| Compound | System | Functional | Remark | Result |
|---|---|---|---|---|
| a Si dangling bond (backed by three Si) with added NH2 near the interface of Al2O3 on Si(001) | 0.9 Å into the Si from interface 1, the upper (001) face of Si against Al2O3 | HSE06 hybrid DFT | one site in one model; the site was built around H, so may be tight; a lower structure may be missing; the passivant also bonds to other atoms; its depth differs with its charge; not checked against measurements | binding energy with respect to a gas-phase NH2 radical, positive when bound, with charge q = 0 before and after 3.69 eV; energy released on binding a free NH2 radical, EF at the VBM of Si 3.64 eV; Eb relative to an isolated NH2 radical (positive if bound), EF at midgap of Si 3.69 eV; binding energy relative to an isolated NH2 radical (positive if bound), EF at the Si conduction-band minimum 3.16 eV |
| As dangling bond (backed by two Ga) with added NH2 near the interface of Al2O3 on As-terminated GaAs(001) | d = 0.7 Å into GaAs, interface 1: upper As-term. GaAs(001)/Al2O3 | HISS | one site in one model; the site was built around H, so may be tight; a lower structure may be missing; the passivant also bonds to other atoms; a nearby site is lower; a lower state of another sort isn't counted; not checked against measurements | binding energy with respect to a gas-phase NH2 radical, positive when bound, with charge q = 0 before and after 2.72 eV; NH2 removal energy to a free NH2 radical with EF at the GaAs valence-band maximum 1.51 eV; Eb relative to an isolated NH2 radical (positive if bound), EF at midgap of GaAs 2.32 eV; Eb(NH2) relative to the isolated NH2 radical, Eb > 0 if bound, EF = EC of GaAs 1.95 eV |
| Si dangling bond with three N back-bonds and added NH2 near the Si3N4 interface on the polar faces of GaN | N-face (000-1) GaN/a-Si3N4 interface 2, 5.1 Å into the Si3N4 | HSE06 hybrid DFT | one site in one model; the site was built around H, so may be tight; a lower structure may be missing; not checked against measurements | binding energy with respect to a gas-phase NH2 radical, positive when bound, with charge q = 0 before and after 4.18 eV; NH2 removal energy to a free NH2 radical with EF at the GaN valence-band maximum 2.59 eV; Eb relative to an isolated NH2 radical (positive if bound), EF at midgap of GaN 4.18 eV; Eb(NH2) relative to the isolated NH2 radical, Eb > 0 if bound, EF = EC of GaN 3.89 eV |